First-principles data

| compound | system | functional | remark | mean high-frequency relative permittivity |
|---|---|---|---|---|
| (Ge, Ti) co-doped monoclinic Hf0.5Zr0.5O2 (P21/c) with 3.12% Ge and 3.12% Ti on the cation sites | no applied stress, one SQS realization with cell contents Hf15Zr15GeTiO64 | PBEsol | not checked against measurements | 5.18 |
| ZrO2 in the tetragonal P42/nmc structure with Al replacing 6.25% of the cations, charge-balanced by vacancies on 1.56% of the O sites | film constrained in plane to the (001) net of the polar phase, biaxially strained by -1%, own lowest-energy orientation, alloy modeled by one Zr30Al2O63 SQS | PBEsol | not checked against measurements | 5.42 |
| Pca2₁ Hf0.5Zr0.5O2 with Gd on 12.5% and Nb on 12.5% of the cation sites | no applied stress, one SQS realization with cell contents Hf12Zr12Gd4Nb4O64 | r²SCAN | not checked against measurements | 4.99 |
| monoclinic (P21/c) ZrO2 with Lu on 6.25% of the cation sites and compensating vacancies on 1.56% of the O sites | stress-free, one quasi-random Zr30Lu2O63 cell | HSE06 | not checked against measurements | 4.44 |
| Hf0.5Zr0.5O2 in the tetragonal P42/nmc structure with Ga replacing 12.5% of the cations, charge-balanced by vacancies on 3.12% of the O sites | film constrained in plane to the (001) net of the polar phase, biaxially strained by 0%, own lowest-energy orientation, alloy modeled by one Hf14Zr14Ga4O62 SQS | PBEsol | not checked against measurements; the tetragonal cell is distorted, and is tetragonal only on average | 5.17 |
| tetragonal (P42/nmc) HfO2 with Sn on 12.5% of the cation sites | stress-free, one quasi-random Hf28Sn4O64 cell | r²SCAN+rVV10 | not checked against measurements; the tetragonal cell is distorted, and is tetragonal only on average | 4.68 |
| Hf0.5Zr0.5O2:Cr (12.5 cat%) in the monoclinic P21/c phase with compensating V_O on 3.12% of sites | no applied stress, one SQS realization with cell contents Hf14Zr14Cr4O62 | HSE06 | not checked against measurements | 4.43 |
| Gd-doped polar orthorhombic ZrO2 (Pca2₁) with Gd on 6.25% of cation sites and charge-compensating vacancies on 1.56% of O sites | no applied stress, one SQS realization with cell contents Zr30Gd2O63 | PBEsol | not checked against measurements | 5.43 |